Calculated properties

Q: What does r2SCAN+rVV10 give for Au14AgMg [P4/mmm]?
A: The magnetization M is 0.00 μ_B/atom.

Q: What does DFT-r2SCAN give for LaTa7O19 [P-6c2]?
A: The magnetization M is 0.00 μ_B/atom.

Q: What does r2SCAN+U+rVV10 give for MnZr2Cl6 [P-3m1]?
A: The magnetization M is 0.00 μ_B/atom.

Task: estimate the DFT-r2SCAN result for Ti3ScLi4O8 [P-4m2] (remark: the magnetic order is undecided).
Answer: magnetization M 0.01 μ_B/atom

Task: estimate the DFT-r2SCAN result for Si16BC14N [Pmm2].
Answer: magnetization M 0.00 μ_B/atom

Task: estimate the r2SCAN+U result for K2FeGeO4 [I-4].
Answer: magnetization M 0.00 μ_B/atom

Task: estimate the DFT-r2SCAN result for ZrMgN2 [R-3m].
Answer: magnetization M 0.00 μ_B/atom

Task: estimate the DFT-r2SCAN result for Y2TaReB8 [Pmc21].
Answer: magnetization M 0.00 μ_B/atom

Task: estimate the DFT-HSE06 result for BiAu3La3Sb3 [R3c].
Answer: magnetization M 0.00 μ_B/atom

Q: What does DFT-r2SCAN give for Al2Zr3O12B2 [R-3]?
A: The magnetization M is 0.00 μ_B/atom.

Q: What does DFT-r2SCAN give for SiSeS [I41/a]?
A: The magnetization M is 0.00 μ_B/atom.

Task: estimate the r2SCAN+rVV10 result for Ag2ZnGeTe4 [I-42m].
Answer: magnetization M 0.00 μ_B/atom